DFT results

1. wurtzite SiGe, at 4 GPa: PET-OMat-S (machine-learned potential) relative enthalpy ΔH (vs. zincblende) 6.39 meV atom⁻¹
2. SnGe (space group P63mc, No. 186), at 4.5 GPa: DFT (PBEsol) (remark: doubtful: it includes the strain energy of another functional's geometry) relative enthalpy ΔH (vs. zincblende) 15.80 meV atom⁻¹